HISS gives Sn on Si's site next to interstitial N in diamond cubic Si (Fd-3m) (net spin 1 μB at charge 0 and 0 μB at charge -1, in a metastable form at charge 0) (remark: such values missed their lab check) an E_opt (vertical), electron photoionization to the conduction band from charge -1 of 0.35 eV and a vertical PL energy, valence band hole captured by the defect at q = -1 of 1.07 eV.

r²SCAN predicts that Be solute at the Σ5(310)[001] STGB in fcc Cu (replacing Cu at the most open boundary site, coverage of one solute atom per 0.81 nm²) (remark: this method missed its lab check) has an energy change on moving the solute from a substitutional site in bulk Cu to the segregation site of 0.42 eV.

r²SCAN+rVV10//rev-vdW-DF2 gives Si3H8 adsorbate on tetragonal MoSi2(112) (Si termination) precovered with N(CH3)2 at 4.0 nm⁻² (supercell area of 1.24 nm²) (remark: the same calculation in rev-vdW-DF2 missed its lab check on clean surfaces) a chemisorption or physisorption energy (negative if bound) of -0.47 eV and an adsorption energy penalty vs. the clean surface (positive = weaker binding) of 0.05 eV.

r²SCAN+rVV10 predicts that the etch step (*O)SiF3 + HF(g) + H2O(g) → *OH + H2O(g) + SiF4(g) (HF breaking the last Si-O back bond, with H2O as the proton's relay; once the site has reacted with 1 HF) on a-SiO2 with 4.1 F atoms/nm² (reaction site: Si, initial bonds to F: 1.56, 1.57 and 1.57 Å, to O: 1.61 Å, bond broken: 1.61 Å, cell area: 1.45 nm²) (remark: one patch of a glass that a learned potential made; one site of one small amorphous model; the surface is metastable, as it has a lower form) has a zero-point energy correction to the co-adsorption energy of the two reactant molecules of 0.18 eV and a ZPE(separated products) − ZPE(separated reactants) of 0.06 eV.